DFT-r2SCAN gives La6MgCu (I4/mmm) a product of resistivity and electron mean free path along the least favourable axis of 66.2 ×10⁻¹⁶ Ω m².
DFT-r2SCAN gives Mn1 Rh9 Ta2 (No. 123) a mean Ta Bader volume of 11.9 Å3, a mean Mn Bader volume of 10.2 Å3 and a mean Rh Bader volume of 15.2 Å3.
DFT-r2SCAN predicts that Al1 Cu5 Zr6 (No. 71) has an average partial charge on zirconium by Bader partitioning of 1.20 e, an average partial charge on copper by Bader partitioning of -1.26 e and an average partial charge on aluminum by Bader partitioning of -0.93 e.
DFT-r2SCAN predicts that Cu5 La5 O13 (No. 83) has a largest spin magnetic moment in an atom-centered sphere of 0.63 μB.
DFT-r2SCAN gives V5S8 (C2/m) an elastic constant C11 of 116 GPa, an elastic constant C12 of 37.0 GPa, an elastic constant C13 of 36.2 GPa, an elastic constant C22 of 149 GPa, an elastic constant C23 of 34.9 GPa and an elastic constant C33 of 161 GPa.
r²SCAN+rVV10 gives C7H11NO3S (Cc) a distance to the convex hull of 265 meV atom⁻¹, a cohesive energy of 4.44 eV atom⁻¹ and a calculated density of 1.67 g cm⁻³.
r²SCAN+rVV10 predicts that Ag6 Br12 Re1 (No. 148) has a DOS at the Fermi level of 0.37 per eV per atom.
DFT-r2SCAN predicts that Ir5 Sc6 Zn1 (No. 71) has an elastic constant C11 of 260 GPa, an elastic constant C12 of 120 GPa, an elastic constant C13 of 98.4 GPa, an elastic constant C22 of 249 GPa, an elastic constant C23 of 115 GPa and an elastic constant C33 of 264 GPa.
DFT-r2SCAN predicts that Ir2 La1 Zn5 (No. 71) has an elastic constant C44 of 18.1 GPa, an elastic constant C55 of 22.1 GPa and an elastic constant C66 of 45.4 GPa.
DFT-r2SCAN predicts that Ga1 La3 Pd12 (No. 123) has an ωp of 3.17 eV, a Fermi-surface rms average of vF of 4.62 ×10⁵ m/s, a ρ0 × λ of 25.0 ×10⁻¹⁶ Ω m², a minimum plasma energy ħω_p of 2.51 eV, an ωp,max of 3.45 eV and a resistivity–mean free path product along the best axis of 20.8 ×10⁻¹⁶ Ω m².
DFT-r2SCAN gives U2CoC2H (No. 71) a perceptual lightness L* of 72, an a* (CIELAB colour) of 2, a CIE 1976 b* coordinate of -1 and a CIE 1976 a,b chroma of 3.
r²SCAN shifted to the HSE06 gap gives Ba1 O6 Pt1 U1 (No. 163) a long-wavelength index of refraction of 2.09, a high-frequency dielectric constant of 4.35, a refractive index at 589 nm of 2.16, a long-wavelength Δn of 0.178, an optical anisotropy Δn (589 nm) of 0.208 and an Abbe's number of 21.
r²SCAN+rVV10 predicts that C6H6AsBrO3 (P21/c) has a magnitude of CQ(Br) of 551 MHz and a highest Br NQR frequency of 276 MHz.
r²SCAN+rVV10 predicts that Li2Al2Te3Se (C2) has an E_f of -0.92 eV atom⁻¹.
r²SCAN+rVV10 predicts that Cu2SnI4 (C2/m) has a mean Cu Bader volume of 16.6 Å3, a mean Sn Bader volume of 24.9 Å3 and a mean I Bader volume of 43.8 Å3.
r²SCAN+rVV10 predicts that C14H13BN6ORuS (P-1) has a theoretical Eg^dir of 2.69 eV.
DFT-r2SCAN predicts that Co5 Cr1 Ir6 (No. 71) has an ωp of 5.30 eV, a Fermi-surface rms average of vF of 3.64 ×10⁵ m/s, a ρ0 × λ of 7.23 ×10⁻¹⁶ Ω m², a minimum plasma energy ħω_p of 4.80 eV, an ωp,max of 5.77 eV and a resistivity–mean free path product along the best axis of 6.06 ×10⁻¹⁶ Ω m².
DFT-r2SCAN predicts that 119Sn Mössbauer spectroscopy of La1 Ru1 Sn1 (No. 12) has a chemical isomer shift of tin relative to SnO2 or CaSnO3 of 1.82 mm/s, a ΔEQ(Sn) of 1.66 mm/s, a main component Vzz of the EFG tensor at Sn of -18.0 ×10²¹ V/m² and an asymmetry parameter η of the Sn EFG tensor of 0.85.
r²SCAN+rVV10 gives Br6 Cd1 Os1 (No. 12) a mean Cd Bader volume of 17.8 Å3, a mean Os Bader volume of 15.4 Å3 and a mean Br Bader volume of 32.8 Å3.
DFT-r2SCAN predicts that Al2 Mn1 Ni9 (No. 123) has a mean Mn Bader volume of 10.0 Å3, a mean Ni Bader volume of 12.5 Å3 and a mean Al Bader volume of 5.0 Å3.
r²SCAN+rVV10 gives C9H14N4O (P-1) an occupation n_2p per N atom of 3.7 and a mean energy of the filled nitrogen 2p states measured from the valence band edge of -4.34 eV.
DFT-r2SCAN predicts that Al1 Nb1 Ni6 (No. 187) has a compression modulus of 218 GPa.
r²SCAN+U predicts that Cu2 H3 K1 O10 Se2 (No. 12) has a mean K Bader volume of 18.2 Å3, a mean Cu Bader volume of 9.2 Å3, a mean H Bader volume of 1.7 Å3, a mean Se Bader volume of 8.1 Å3 and a mean O Bader volume of 14.7 Å3.
DFT-r2SCAN gives Gd1 K1 O12 P4 (No. 15) an elastic constant C44 of 30.4 GPa, an elastic constant C55 of 30.6 GPa, an elastic constant C66 of 25.8 GPa, an elastic constant C15 of -2.1 GPa, an elastic constant C25 of 4.0 GPa and an elastic constant C35 of -1.4 GPa.